Crystal  Case  Theory  Atoms-in-molecules (AIM) charge on F in the ground state [e]  Final-state partial charge on F from Bader analysis, including the charge of the core hole [e]  Adsorbate's uptake of Bader electrons in response to core ionisation (overstates the charge transfer)  Spread of initial-state F 1s binding-energy shifts over like sites (maximum minus minimum) [eV]
silanol-terminated SiO2 (α-cristobalite, (101) face) with 4.9 single ≡Si–OH sites per nm²  F atom (bonded to Sn; one of 2 alike) of intact adsorbed SnF4, surface coverage 0.61 nm⁻²  r2SCAN on r2SCAN+rVV10 geometries  -0.71  0.04  0.13  0.08